{"compound": "SiH4(ads) → SiH3(ads) + H(ads) on iPr-amd-precovered (1.3 nm⁻²) Ni/Si-terminated NiSi(111)", "system": "1.54 nm² cell, iPr-amd: N,N'-diisopropylacetamidinate", "method": "harmonic transition-state theory on rev-vdW-DF2", "remark": "this method missed its lab check on clean surfaces' barriers; any barrier to entering the layer is left out; no saddle was found on the path", "log10 of the reaction probability per collision from the gas (300 °C, if the layer doesn't block it)": -1.3}